Formula; System; Functional; Remark; ¹⁷O QCC (C_Q) [MHz]
a-InGaZnO4; "O atom (bonded to 2 In and 2 Ga; 2.50 Å from the defect) at interstitial H (charge +1; as a hydroxyl; nearest metals Zn at 2.2 Å, Ga at 2.4 Å, In at 2.7 Å, Ga at 2.8 Å and In at 2.9 Å)"; LAK on r²SCAN geometries; "such values missed their lab check; a learned potential made the glass"; -3.57